Relaxed structures from a DFT study of these cases, among others:
- the reaction Hf(C2H5)* + F* + C2H6(g) → Hf(C2H5)2* + HF(g) at a top Hf atom (originally bonded to 6 F) on HfF4(-111)
- the reaction Hf(C2H5)2* + 2 F* → Hf vacancy + HfF2(C2H5)2(g) at a top Hf atom (originally bonded to 6 F) on HfF4(-111)
- the reaction Hf* + 4 F* → Hf vacancy + HfF4(g) at a top Hf atom (originally bonded to 6 F) on HfF4(-111)
- the reaction Hf* + 4 F* + 2 C2H6(g) → Hf vacancy + HfF2(C2H5)2(g) + 2 HF(g) at a top Hf atom (originally bonded to 6 F) on HfF4(-111)
- the etch reaction HfF4(s) + 2 C2H6(g) → HfF2(C2H5)2(g) + 2 HF(g) of bulk HfF4 (C2/c)
- the reaction Hf(C2H5)* + F* + Zn(C2H5)2(g) → Hf(C2H5)2* + ZnF(C2H5)(g) at a top Hf atom (originally bonded to 6 F) on HfF4(-111)
- the reaction Hf* + 4 F* + 2 Zn(C2H5)2(g) → Hf vacancy + HfF2(C2H5)2(g) + 2 ZnF(C2H5)(g) at a top Hf atom (originally bonded to 6 F) on HfF4(-111)
- a top Hf atom (originally bonded to 6 F) carrying 1 C2H5 (the surface has 1 F fewer) on HfF4(-111)

They can include metastable forms and reference structures, such as a clean host or a free molecule. Learned potentials proposed many of the starting structures, and made any amorphous part.

A slab (C4F154H10Hf39), relaxed in r2SCAN+rVV10 with the first 69 atoms held:
207
Lattice="12.5099 0 0 -5.5877 14.193 0 0 0 35" pbc="T T F"
F 2.806 2.562 6
F 9.289 7.303 6.003
F 3.25 12.025 6.001
F 7.399 2.317 6.46
F 1.357 7.042 6.458
F 7.832 11.774 6.458
F 9.179 4.508 6.99
F 3.135 9.234 7.002
F -2.896 13.965 7
Hf 2.873 1.562 7.592
Hf 9.352 6.297 7.591
Hf 3.318 11.026 7.593
F 4.962 1.694 7.654
F -1.068 6.424 7.657
F 5.406 11.157 7.656
F 10.967 2.08 7.878
F 4.935 6.812 7.878
F -1.099 11.543 7.879
F 0.926 1.595 8.066
F 7.404 6.326 8.066
F 1.37 11.058 8.068
Hf 6.797 2.468 8.224
Hf 0.766 7.2 8.225
Hf 7.242 11.93 8.226
F 5.95 4.295 8.403
F -0.084 9.026 8.404
F 6.392 13.757 8.407
F 2.838 3.26 8.813
F 9.318 7.992 8.816
F 3.283 12.723 8.813
F 7.476 0.687 8.967
F 1.449 5.42 8.967
F 7.925 10.15 8.967
F 8.323 3.148 9.326
F 2.291 7.88 9.329
F -3.742 12.61 9.329
F 3.163 0.768 9.55
Hf 11.789 1.54 9.489
F 9.638 5.498 9.549
Hf 5.758 6.271 9.489
Hf -0.275 11.001 9.49
F 3.607 10.232 9.551
F 9.937 0.584 9.859
F 3.909 5.311 9.859
F -2.126 10.045 9.86
F 5.786 2.323 10.029
F 0.604 3.093 10.028
F -0.245 7.053 10.029
F 7.082 7.824 10.027
F 6.231 11.78 10.029
F 1.05 12.554 10.03
F 10.603 3.17 10.136
F 4.571 7.9 10.135
F -1.461 12.632 10.136
F 0.861 0.434 10.394
F 7.336 5.162 10.395
F 1.303 9.893 10.395
Hf 2.266 4.192 10.596
Hf 8.743 8.924 10.597
Hf 2.71 13.655 10.597
F 3.833 2.986 11.087
Hf 9.09 4.203 11.057
F -2.197 7.72 11.088
Hf 3.058 8.934 11.057
F 4.281 12.452 11.087
Hf -2.975 13.665 11.057
F 6.87 0.623 11.476
F 0.838 5.354 11.476
F 7.316 10.086 11.477
F 11.541 1.485 11.618
F 5.513 6.223 11.618
F -0.523 10.95 11.617
F 4.4 0.502 11.702
F -1.633 5.232 11.698
F 4.846 9.964 11.7
F 7.501 3.02 11.783
F 1.469 7.752 11.785
F -4.567 12.489 11.78
Hf 5.533 2.191 12.041
Hf -0.499 6.922 12.04
Hf 5.977 11.655 12.039
F 9.227 0.401 12.243
F 3.197 5.133 12.236
F -2.837 9.861 12.241
F 1.704 3.049 12.3
F 8.18 7.771 12.292
F 2.149 12.513 12.296
F 9.872 3.01 12.586
F 8.556 5.344 12.649
F 3.842 7.746 12.588
F 2.521 10.087 12.641
F -2.194 12.475 12.587
F 2.079 0.619 12.65
F 5.47 4.086 12.839
F -0.564 8.816 12.844
F 5.908 13.549 12.852
F 3.925 2.252 13.428
F -2.107 6.976 13.422
F 4.371 11.705 13.426
Hf 10.634 1.26 13.458
Hf 4.602 5.99 13.45
Hf -1.432 10.722 13.454
F 0.117 1.551 13.843
F 6.3 1.59 13.825
F 0.267 6.319 13.822
F 6.597 6.272 13.846
F 0.561 11.018 13.842
F 6.768 11.077 13.811
Hf 2.056 2.113 14.176
Hf 8.534 6.839 14.17
Hf 2.498 11.581 14.171
F 8.717 1.538 14.324
F 2.682 6.266 14.309
F -3.339 10.998 14.324
F 1.408 4.045 14.52
F 7.918 8.775 14.506
F 1.846 13.511 14.512
F 10.741 2.781 14.942
F 4.711 7.482 14.946
F -1.323 12.24 14.947
F 2.688 0.236 14.993
F 9.161 4.964 14.992
F 3.109 9.701 14.978
F 10.745 0.108 15.173
F 4.71 4.822 15.152
F -1.302 9.563 15.157
Hf 7.217 1.14 15.647
Hf 1.189 5.879 15.641
Hf 7.651 10.591 15.635
F 3.462 2.503 15.747
F -2.566 7.233 15.733
F 5.775 9.614 15.662
F 3.9 11.968 15.736
F 5.326 0.174 15.788
F -0.708 4.912 15.779
F 1.024 2.098 16.006
F 7.508 6.842 16.008
F 1.469 11.568 16.01
F 6.023 2.731 16.119
F -0.015 7.459 16.114
F 6.449 12.167 16.127
F -3.336 9.499 16.45
F 8.691 0.002 16.459
Hf 10.101 3.964 16.517
F 2.674 4.752 16.451
F 2.577 7.316 16.538
Hf 4.071 8.712 16.492
F -3.473 12.055 16.547
Hf -1.97 13.416 16.518
F 8.615 2.58 16.551
Hf 4.382 3.826 17.118
Hf -1.654 8.539 17.114
Hf 4.824 13.262 17.137
F 6.09 4.976 17.324
F 12.136 0.202 17.352
F 11.387 2.608 17.439
F 0.051 9.677 17.352
F -0.686 12.064 17.446
F 2.093 0.254 17.461
F 8.566 4.969 17.46
F 5.369 7.401 17.467
F 2.495 9.675 17.457
F 6.877 0.891 17.649
F 0.847 5.607 17.638
F 7.288 10.255 17.602
F 4.803 9.819 17.954
F 4.356 0.176 18.144
Hf 0.774 1.814 18.055
F 2.594 2.718 18.087
F -1.669 4.914 18.144
Hf 7.262 6.561 18.059
F 9.106 7.424 18.073
Hf 1.227 11.261 18.054
F 3.055 12.155 18.092
F 9.966 0.235 18.571
F 5.178 2.581 18.631
F 3.945 4.961 18.577
F -0.832 7.311 18.629
F -2.094 9.649 18.601
F 5.664 12.075 18.665
F 0.409 3.59 19.219
F 6.96 8.324 19.227
F 0.861 13.047 19.21
H -4.185 12.847 19.352
Hf 5.882 0.821 19.474
Hf -0.135 5.559 19.474
Hf 6.352 10.288 19.494
H -2.995 11.541 19.462
F 0.71 0.97 19.732
F 7.192 5.665 19.706
H 3.256 8.592 19.73
F 1.187 10.411 19.73
C -3.686 12.16 20.038
F 7.358 1.527 20.396
F 1.354 6.275 20.372
H 4.518 7.54 20.38
C 3.915 8.429 20.587
H -3.096 12.777 20.722
C 7.801 11.279 20.779
F 4.644 0.577 20.874
F -1.366 5.365 20.886
C 4.785 9.657 20.855
H 4.153 10.535 21.071
H 3.263 8.181 21.426
H 8.318 10.546 21.415
H 7.214 11.898 21.477
H 5.378 9.508 21.779

A slab (C4F154H10Hf39), relaxed in r2SCAN+rVV10 with the first 69 atoms held:
207
Lattice="12.5099 0 0 -5.5877 14.193 0 0 0 35" pbc="T T F"
F 2.806 2.562 6
F 9.289 7.303 6.003
F 3.25 12.025 6.001
F 7.399 2.317 6.46
F 1.357 7.042 6.458
F 7.832 11.774 6.458
F 9.179 4.508 6.99
F 3.135 9.234 7.002
F -2.896 13.965 7
Hf 2.873 1.562 7.592
Hf 9.352 6.297 7.591
Hf 3.318 11.026 7.593
F 4.962 1.694 7.654
F -1.068 6.424 7.657
F 5.406 11.157 7.656
F 10.967 2.08 7.878
F 4.935 6.812 7.878
F -1.099 11.543 7.879
F 0.926 1.595 8.066
F 7.404 6.326 8.066
F 1.37 11.058 8.068
Hf 6.797 2.468 8.224
Hf 0.766 7.2 8.225
Hf 7.242 11.93 8.226
F 5.95 4.295 8.403
F -0.084 9.026 8.404
F 6.392 13.757 8.407
F 2.838 3.26 8.813
F 9.318 7.992 8.816
F 3.283 12.723 8.813
F 7.476 0.687 8.967
F 1.449 5.42 8.967
F 7.925 10.15 8.967
F 8.323 3.148 9.326
F 2.291 7.88 9.329
F -3.742 12.61 9.329
F 3.163 0.768 9.55
Hf 11.789 1.54 9.489
F 9.638 5.498 9.549
Hf 5.758 6.271 9.489
Hf -0.275 11.001 9.49
F 3.607 10.232 9.551
F 9.937 0.584 9.859
F 3.909 5.311 9.859
F -2.126 10.045 9.86
F 5.786 2.323 10.029
F 0.604 3.093 10.028
F -0.245 7.053 10.029
F 7.082 7.824 10.027
F 6.231 11.78 10.029
F 1.05 12.554 10.03
F 10.603 3.17 10.136
F 4.571 7.9 10.135
F -1.461 12.632 10.136
F 0.861 0.434 10.394
F 7.336 5.162 10.395
F 1.303 9.893 10.395
Hf 2.266 4.192 10.596
Hf 8.743 8.924 10.597
Hf 2.71 13.655 10.597
F 3.833 2.986 11.087
Hf 9.09 4.203 11.057
F -2.197 7.72 11.088
Hf 3.058 8.934 11.057
F 4.281 12.452 11.087
Hf -2.975 13.665 11.057
F 6.87 0.623 11.476
F 0.838 5.354 11.476
F 7.316 10.086 11.477
F 11.559 1.521 11.607
F 5.51 6.225 11.618
F -0.546 10.924 11.608
F 4.404 0.501 11.702
F -1.624 5.227 11.686
F 4.829 9.969 11.709
F 7.509 3.014 11.786
F 1.462 7.763 11.784
F -4.556 12.477 11.781
Hf 5.538 2.188 12.049
Hf -0.497 6.922 12.042
Hf 5.984 11.649 12.048
F 9.234 0.431 12.212
F 3.202 5.14 12.245
F -2.845 9.857 12.241
F 1.705 3.06 12.309
F 8.177 7.788 12.294
F 2.147 12.563 12.37
F 2.085 0.629 12.643
F 9.877 3.031 12.602
F 8.555 5.352 12.637
F 3.835 7.754 12.583
F -2.2 12.468 12.584
F 2.494 10.074 12.651
F 5.475 4.08 12.844
F 5.923 13.561 12.777
F -0.576 8.814 12.889
Hf 10.646 1.273 13.421
F 3.938 2.238 13.441
F -2.101 6.95 13.397
F 4.361 11.721 13.43
Hf 4.61 6.013 13.463
Hf -1.455 10.721 13.465
F 6.343 1.547 13.825
F 0.124 1.556 13.832
F 0.296 6.337 13.82
F 6.603 6.278 13.83
F 0.53 11.08 13.798
F 6.744 11.055 13.832
Hf 2.056 2.128 14.178
Hf 8.537 6.86 14.155
Hf 2.486 11.503 14.175
F 8.749 1.493 14.325
F 2.705 6.293 14.329
F -3.357 10.963 14.332
F 1.45 4.061 14.543
F 7.869 8.777 14.532
F 2.02 13.481 14.771
F 4.737 7.526 14.942
F -1.352 12.265 14.928
F 10.765 0.033 15.049
F 2.655 0.255 14.994
F 10.75 2.742 14.964
F 9.208 4.998 14.973
F 3.17 9.677 14.999
F 4.737 4.833 15.156
F -1.343 9.613 15.215
Hf 7.256 1.162 15.671
F 3.432 2.525 15.749
F -0.669 4.901 15.735
Hf 1.209 5.912 15.652
F -2.569 7.303 15.665
Hf 7.66 10.595 15.693
F 3.911 11.897 15.734
F 5.296 0.191 15.75
F 5.782 9.672 15.8
F 0.978 2.094 16.013
F 7.533 6.782 15.984
F 1.447 11.413 15.968
F 6.483 12.303 16.013
F 5.991 2.676 16.098
F -0.047 7.45 16.119
F 8.523 2.71 16.452
Hf 10.135 3.998 16.492
F 2.715 4.81 16.474
F -3.441 9.437 16.543
F -3.451 12.059 16.5
Hf -1.982 13.442 16.505
F 2.546 7.385 16.552
Hf 4.131 8.69 16.603
F 9.022 0.376 16.722
Hf 4.849 13.174 16.945
Hf 4.401 3.831 17.115
Hf -1.668 8.523 17.148
F 6.149 4.876 17.329
F 1.982 0.226 17.442
F 5.299 7.203 17.405
F 0.08 9.65 17.377
F -0.667 12.091 17.392
F 11.356 2.664 17.481
F 8.614 4.917 17.494
F 2.624 9.798 17.51
F 11.85 0.312 17.563
F 6.854 0.694 17.594
F 0.871 5.631 17.641
F 7.28 10.61 17.664
F 2.862 12.436 17.934
Hf 7.309 6.507 18.028
F 9.261 7.296 18.034
Hf 0.779 1.85 18.074
F 2.603 2.708 18.078
F -1.606 5.018 18.065
Hf 1.199 11.27 18.055
F 4.292 0.201 18.151
F 4.918 9.557 18.191
F 5.299 12.197 18.514
F 5.221 2.538 18.578
F 3.987 4.908 18.616
F -2.092 9.679 18.591
F -0.745 7.383 18.681
F 7.09 8.338 18.754
H -2.914 11.923 18.992
F 0.426 3.625 19.195
F 0.723 12.996 19.297
Hf 5.851 0.785 19.469
Hf -0.117 5.602 19.482
H 7.314 12.89 19.502
F 7.193 5.706 19.722
Hf 6.578 10.276 19.712
F 1.214 10.413 19.717
F 0.782 1.048 19.765
C -3.244 12.158 20.011
C 7.744 12.099 20.124
F 7.465 1.44 20.182
H -2.854 13.146 20.279
F 1.375 6.245 20.419
H -2.751 11.423 20.652
F -1.395 5.323 20.832
F 5.05 10.595 20.772
H 8.687 8.969 20.864
F 4.705 0.753 20.954
H 7.444 12.361 21.15
C 7.689 9.203 21.265
H 7.181 8.228 21.352
C 7.797 9.852 22.646
H -4.109 10.761 22.614
H 6.813 10.132 23.031
H 8.257 9.186 23.382

A slab (C4F154H10Hf39), relaxed in r2SCAN+rVV10 with the first 69 atoms held:
207
Lattice="12.5099 0 0 -5.5877 14.193 0 0 0 35" pbc="T T F"
F 2.806 2.562 6
F 9.289 7.303 6.003
F 3.25 12.025 6.001
F 7.399 2.317 6.46
F 1.357 7.042 6.458
F 7.832 11.774 6.458
F 9.179 4.508 6.99
F 3.135 9.234 7.002
F -2.896 13.965 7
Hf 2.873 1.562 7.592
Hf 9.352 6.297 7.591
Hf 3.318 11.026 7.593
F 4.962 1.694 7.654
F -1.068 6.424 7.657
F 5.406 11.157 7.656
F 10.967 2.08 7.878
F 4.935 6.812 7.878
F -1.099 11.543 7.879
F 0.926 1.595 8.066
F 7.404 6.326 8.066
F 1.37 11.058 8.068
Hf 6.797 2.468 8.224
Hf 0.766 7.2 8.225
Hf 7.242 11.93 8.226
F 5.95 4.295 8.403
F -0.084 9.026 8.404
F 6.392 13.757 8.407
F 2.838 3.26 8.813
F 9.318 7.992 8.816
F 3.283 12.723 8.813
F 7.476 0.687 8.967
F 1.449 5.42 8.967
F 7.925 10.15 8.967
F 8.323 3.148 9.326
F 2.291 7.88 9.329
F -3.742 12.61 9.329
F 3.163 0.768 9.55
Hf 11.789 1.54 9.489
F 9.638 5.498 9.549
Hf 5.758 6.271 9.489
Hf -0.275 11.001 9.49
F 3.607 10.232 9.551
F 9.937 0.584 9.859
F 3.909 5.311 9.859
F -2.126 10.045 9.86
F 5.786 2.323 10.029
F 0.604 3.093 10.028
F -0.245 7.053 10.029
F 7.082 7.824 10.027
F 6.231 11.78 10.029
F 1.05 12.554 10.03
F 10.603 3.17 10.136
F 4.571 7.9 10.135
F -1.461 12.632 10.136
F 0.861 0.434 10.394
F 7.336 5.162 10.395
F 1.303 9.893 10.395
Hf 2.266 4.192 10.596
Hf 8.743 8.924 10.597
Hf 2.71 13.655 10.597
F 3.833 2.986 11.087
Hf 9.09 4.203 11.057
F -2.197 7.72 11.088
Hf 3.058 8.934 11.057
F 4.281 12.452 11.087
Hf -2.975 13.665 11.057
F 6.87 0.623 11.476
F 0.838 5.354 11.476
F 7.316 10.086 11.477
F 11.543 1.487 11.617
F 5.513 6.222 11.618
F -0.525 10.946 11.617
F 4.4 0.502 11.702
F -1.633 5.232 11.698
F 4.845 9.964 11.699
F 7.5 3.021 11.784
F 1.466 7.754 11.785
F -4.566 12.489 11.78
Hf 5.533 2.192 12.041
Hf -0.499 6.922 12.04
Hf 5.977 11.655 12.04
F 9.228 0.402 12.241
F 3.198 5.132 12.237
F -2.838 9.86 12.244
F 1.703 3.05 12.3
F 8.18 7.771 12.292
F 2.151 12.509 12.296
F 2.078 0.62 12.65
F 9.873 3.012 12.584
F 8.555 5.344 12.65
F 3.838 7.743 12.585
F 2.523 10.082 12.646
F -2.194 12.472 12.585
F 5.467 4.086 12.846
F -0.567 8.814 12.853
F 5.91 13.549 12.851
F 3.924 2.25 13.427
F -2.107 6.974 13.422
F 4.371 11.707 13.428
Hf 10.634 1.261 13.454
Hf 4.602 5.992 13.452
Hf -1.432 10.721 13.456
F 0.117 1.552 13.844
F 6.3 1.588 13.823
F 0.268 6.322 13.824
F 6.596 6.275 13.847
F 0.562 11.014 13.84
F 6.763 11.055 13.805
Hf 2.055 2.115 14.174
Hf 8.534 6.841 14.171
Hf 2.499 11.576 14.174
F 8.715 1.54 14.318
F 2.683 6.264 14.312
F -3.339 11.001 14.327
F 1.406 4.045 14.522
F 7.909 8.773 14.508
F 1.844 13.505 14.511
F 10.743 2.782 14.939
F 4.708 7.496 14.939
F -1.317 12.244 14.939
F 2.689 0.236 14.99
F 9.168 4.966 14.991
F 3.113 9.698 14.988
F 10.742 0.114 15.165
F 4.713 4.831 15.161
F -1.305 9.572 15.172
Hf 7.219 1.14 15.644
Hf 1.188 5.882 15.643
Hf 7.652 10.598 15.639
F 3.464 2.505 15.743
F -2.565 7.237 15.734
F 5.77 9.626 15.691
F 3.904 11.963 15.742
F 5.332 0.174 15.78
F -0.704 4.911 15.781
F 1.032 2.09 16.009
F 7.51 6.836 16.009
F 1.468 11.551 16.011
F 6.02 2.727 16.118
F -0.023 7.457 16.121
F 6.471 12.193 16.087
F 8.684 0 16.448
F 8.618 2.578 16.548
Hf 10.105 3.959 16.514
F 2.669 4.751 16.453
F 2.573 7.324 16.535
Hf 4.079 8.709 16.504
F -3.351 9.485 16.453
Hf -1.963 13.418 16.509
F -3.449 12.043 16.56
Hf 4.38 3.823 17.118
Hf -1.662 8.543 17.124
Hf 4.828 13.273 17.125
F 12.144 0.207 17.341
F 6.099 4.952 17.335
F 11.396 2.609 17.437
F 5.346 7.358 17.446
F 0.055 9.664 17.371
F -0.682 12.062 17.442
F 2.099 0.236 17.465
F 8.575 4.965 17.456
F 2.523 9.685 17.477
F 0.849 5.614 17.644
F 7.293 10.295 17.607
F 6.88 0.891 17.65
F 4.835 9.759 18.018
F 4.364 0.18 18.134
Hf 0.781 1.801 18.058
F 2.599 2.71 18.085
F -1.665 4.911 18.145
Hf 7.259 6.546 18.055
F 9.108 7.422 18.077
Hf 1.226 11.262 18.06
F 3.029 12.177 18.091
F 9.968 0.259 18.55
F 5.179 2.583 18.634
F 3.943 4.964 18.574
F -0.839 7.314 18.641
F -2.112 9.678 18.598
F 5.608 12.058 18.588
F 0.411 3.579 19.227
F 6.93 8.292 19.183
F 0.848 13.044 19.22
Hf 5.884 0.822 19.473
Hf -0.136 5.553 19.474
Hf 6.342 10.291 19.507
F 0.751 0.926 19.72
F 7.217 5.654 19.708
F 1.192 10.41 19.737
H 3.478 8.427 19.791
H -4.003 12.08 20.093
F 7.352 1.528 20.409
F 1.347 6.271 20.381
C 7.721 11.529 20.607
H -3.422 9.814 20.727
H 3.96 10.712 20.728
C 3.958 8.545 20.767
F 4.633 0.566 20.86
F -1.374 5.366 20.883
H 4.639 7.699 20.897
C 4.683 9.892 20.875
H 7.467 9.413 21.285
C 8.231 10.236 21.254
H 7.243 12.195 21.329
H 3.162 8.437 21.507
H 5.063 10.037 21.899
H -4.035 10.336 22.313

A slab (C4F154H10Hf39), relaxed in r2SCAN+rVV10 with the first 69 atoms held:
207
Lattice="12.5099 0 0 -5.5877 14.193 0 0 0 35" pbc="T T F"
F 2.806 2.562 6
F 9.289 7.303 6.003
F 3.25 12.025 6.001
F 7.399 2.317 6.46
F 1.357 7.042 6.458
F 7.832 11.774 6.458
F 9.179 4.508 6.99
F 3.135 9.234 7.002
F -2.896 13.965 7
Hf 2.873 1.562 7.592
Hf 9.352 6.297 7.591
Hf 3.318 11.026 7.593
F 4.962 1.694 7.654
F -1.068 6.424 7.657
F 5.406 11.157 7.656
F 10.967 2.08 7.878
F 4.935 6.812 7.878
F -1.099 11.543 7.879
F 0.926 1.595 8.066
F 7.404 6.326 8.066
F 1.37 11.058 8.068
Hf 6.797 2.468 8.224
Hf 0.766 7.2 8.225
Hf 7.242 11.93 8.226
F 5.95 4.295 8.403
F -0.084 9.026 8.404
F 6.392 13.757 8.407
F 2.838 3.26 8.813
F 9.318 7.992 8.816
F 3.283 12.723 8.813
F 7.476 0.687 8.967
F 1.449 5.42 8.967
F 7.925 10.15 8.967
F 8.323 3.148 9.326
F 2.291 7.88 9.329
F -3.742 12.61 9.329
F 3.163 0.768 9.55
Hf 11.789 1.54 9.489
F 9.638 5.498 9.549
Hf 5.758 6.271 9.489
Hf -0.275 11.001 9.49
F 3.607 10.232 9.551
F 9.937 0.584 9.859
F 3.909 5.311 9.859
F -2.126 10.045 9.86
F 5.786 2.323 10.029
F 0.604 3.093 10.028
F -0.245 7.053 10.029
F 7.082 7.824 10.027
F 6.231 11.78 10.029
F 1.05 12.554 10.03
F 10.603 3.17 10.136
F 4.571 7.9 10.135
F -1.461 12.632 10.136
F 0.861 0.434 10.394
F 7.336 5.162 10.395
F 1.303 9.893 10.395
Hf 2.266 4.192 10.596
Hf 8.743 8.924 10.597
Hf 2.71 13.655 10.597
F 3.833 2.986 11.087
Hf 9.09 4.203 11.057
F -2.197 7.72 11.088
Hf 3.058 8.934 11.057
F 4.281 12.452 11.087
Hf -2.975 13.665 11.057
F 6.87 0.623 11.476
F 0.838 5.354 11.476
F 7.316 10.086 11.477
F 11.559 1.522 11.61
F 5.516 6.227 11.62
F -0.541 10.93 11.614
F 4.405 0.5 11.703
F -1.623 5.227 11.687
F 4.832 9.967 11.711
F 7.509 3.013 11.786
F 1.454 7.768 11.785
F -4.554 12.479 11.778
Hf 5.538 2.187 12.049
Hf -0.499 6.922 12.043
Hf 5.989 11.648 12.05
F 9.231 0.429 12.219
F 3.205 5.135 12.239
F -2.848 9.863 12.242
F 1.706 3.061 12.315
F 8.178 7.786 12.293
F 2.137 12.565 12.364
F 2.087 0.63 12.643
F 9.877 3.029 12.601
F 8.555 5.357 12.63
F 3.824 7.744 12.573
F 2.494 10.088 12.636
F -2.2 12.469 12.586
F 5.476 4.078 12.844
F 5.923 13.562 12.779
F -0.583 8.816 12.89
Hf 10.647 1.276 13.423
F 3.939 2.239 13.443
F -2.102 6.953 13.402
F 4.36 11.724 13.423
Hf 4.613 6.005 13.458
Hf -1.458 10.721 13.466
F 0.126 1.543 13.838
F 6.342 1.554 13.829
F 0.297 6.335 13.819
F 6.607 6.269 13.844
F 0.534 11.057 13.817
F 6.759 11.067 13.829
Hf 2.059 2.123 14.183
Hf 8.537 6.859 14.166
Hf 2.485 11.517 14.16
F 8.75 1.51 14.332
F 2.706 6.271 14.322
F -3.348 10.97 14.351
F 7.89 8.78 14.521
F 1.442 4.051 14.555
F 2.027 13.497 14.746
F 4.726 7.532 14.907
F -1.338 12.266 14.926
F 2.668 0.249 14.989
F 10.754 2.739 14.965
F 9.203 4.984 14.953
F 3.145 9.679 14.973
F 10.747 0.016 15.051
F 4.745 4.838 15.16
F -1.343 9.608 15.219
Hf 7.258 1.17 15.673
F -0.677 4.909 15.734
Hf 1.208 5.905 15.651
F -2.562 7.279 15.683
F 5.783 9.663 15.737
Hf 7.659 10.583 15.711
F 3.926 11.884 15.72
F 5.302 0.2 15.759
F 3.439 2.528 15.757
F 0.981 2.078 16.016
F 7.538 6.815 16.004
F 1.476 11.465 15.975
F 6.499 12.306 16.007
F 6.01 2.696 16.107
F -0.042 7.448 16.114
F 8.54 2.694 16.483
Hf 10.127 4.01 16.492
F 2.721 4.813 16.477
F 2.541 7.379 16.531
F -3.443 9.421 16.544
F -3.427 12.039 16.536
Hf -1.976 13.435 16.504
Hf 4.121 8.692 16.555
F 9.007 0.34 16.721
Hf 4.856 13.162 16.932
Hf 4.408 3.844 17.123
Hf -1.649 8.536 17.137
F 0.136 9.642 17.341
F 1.986 0.219 17.428
F 6.131 4.915 17.364
F 8.619 4.965 17.445
F 5.305 7.253 17.362
F -0.645 12.09 17.39
F 11.828 0.32 17.53
F 11.364 2.679 17.478
F 2.617 9.78 17.487
F 6.855 0.697 17.596
F 0.865 5.614 17.64
F 7.255 10.575 17.67
Hf 1.219 11.261 18.044
F 2.959 12.378 17.965
Hf 0.772 1.846 18.076
F 2.588 2.701 18.088
F -1.616 5.019 18.076
Hf 7.307 6.567 18.062
F 9.251 7.369 18.065
F 4.912 9.675 18.073
F 4.284 0.163 18.173
F -1.998 9.794 18.508
F 5.447 12.178 18.491
F 5.206 2.521 18.576
F 3.966 4.892 18.635
F -0.746 7.389 18.677
F 7.005 8.311 18.901
F 0.416 3.607 19.223
H -3.462 11.914 19.197
F 0.776 12.993 19.276
Hf 5.853 0.775 19.469
Hf -0.124 5.596 19.482
H 3.733 7.907 19.577
F 0.744 0.954 19.721
F 7.326 5.652 19.702
F 1.268 10.408 19.711
Hf 6.282 10.398 19.723
F 7.45 1.45 20.199
H 5.13 6.993 20.155
H -3.585 9.533 20.187
C -3.51 11.707 20.274
F 1.365 6.242 20.42
C 4.391 7.745 20.442
C 8.314 10.361 20.552
H -2.479 11.733 20.644
H -4.045 12.537 20.742
F -1.398 5.341 20.839
F 4.706 0.674 20.95
C 5.03 9.041 20.922
F 5.869 11.783 20.949
H 3.76 7.278 21.202
H 4.249 9.714 21.307
H 8.205 10.227 21.637
H 5.673 8.841 21.796
